First-principles data

When Sc3PdO [I4/mcm] is calculated with r2SCAN meta-GGA, the bulk resistivity times mean free path along the axis where the product is largest is 16.4 ×10⁻¹⁶ Ω m².

We ran r2SCAN+rVV10 on Sr6P2ON [C2/m] and found that its bulk resistivity times mean free path along the axis where the product is largest is 38.3 ×10⁻¹⁶ Ω m².

When Sr2NiRhGa4 [Amm2] is calculated with r2SCAN meta-GGA, the bulk resistivity times mean free path along the axis where the product is largest is 23.0 ×10⁻¹⁶ Ω m².

When Ba2AlSn2 [Ibam] is calculated with r2SCAN meta-GGA, the bulk resistivity times mean free path along the axis where the product is largest is 116 ×10⁻¹⁶ Ω m².

We ran r2SCAN meta-GGA on Mg2IrCu [P4/mmm] and found that its bulk resistivity times mean free path along the axis where the product is largest is 30.1 ×10⁻¹⁶ Ω m².

We ran r2SCAN+rVV10 on MgIn6Bi2 [C2/c] and found that its bulk resistivity times mean free path along the axis where the product is largest is 20.4 ×10⁻¹⁶ Ω m².

We ran r2SCAN meta-GGA on Pt7Cu4 [P1] and found that its bulk resistivity times mean free path along the axis where the product is largest is 20.5 ×10⁻¹⁶ Ω m².

We ran r2SCAN meta-GGA on Sc4Pt5Al [P4/mmm] and found that its bulk resistivity times mean free path along the axis where the product is largest is 23.6 ×10⁻¹⁶ Ω m².

We ran r2SCAN meta-GGA on AgMnSeF2 [P4/mmm] and found that its bulk resistivity times mean free path along the axis where the product is largest is 40.1 ×10⁻¹⁶ Ω m² and its transport spin polarization is 35 %.

When Ti3MnIr2 [P4/mmm] is calculated with r2SCAN meta-GGA, the bulk resistivity times mean free path along the axis where the product is largest is 26.7 ×10⁻¹⁶ Ω m².

We ran r2SCAN meta-GGA on Sc5Pd2As [I4/mcm] and found that its bulk resistivity times mean free path along the axis where the product is largest is 30.1 ×10⁻¹⁶ Ω m².

When Sc2MgZn [P4/mmm] is calculated with r2SCAN meta-GGA, the bulk resistivity times mean free path along the axis where the product is largest is 16.8 ×10⁻¹⁶ Ω m².

We ran r2SCAN meta-GGA on TiPd2Pt3 [Cmmm] and found that its bulk resistivity times mean free path along the axis where the product is largest is 13.1 ×10⁻¹⁶ Ω m².

We ran r2SCAN meta-GGA on CaPt2Si [Pnma] and found that its bulk resistivity times mean free path along the axis where the product is largest is 28.5 ×10⁻¹⁶ Ω m².

When NbBe12 [I4/mmm] is calculated with r2SCAN meta-GGA, the bulk resistivity times mean free path along the axis where the product is largest is 20.7 ×10⁻¹⁶ Ω m².

We ran r2SCAN meta-GGA on La10Si8O3 [P6/mmm] and found that its bulk resistivity times mean free path along the axis where the product is largest is 41.2 ×10⁻¹⁶ Ω m².